Calculated properties

LHO pyrochlore (331) / r2SCAN+rVV10 (remark: may be polar) / surface energy 1.63 J/m^2
τ-Co₂₀Al₃B₆ / GGA-PBEsol / B0 258 GPa
PrGa₂Al₂ [I4/mmm, tetragonal] / r²SCAN / ρ_calc 5.60 g/cm³ / energy relative to competing phases 1 meV atom⁻¹ / N(EF) 0.41 per eV per atom
TiTa₈ [I4/mmm, tetragonal] / GGA-PBEsol / B0 197 GPa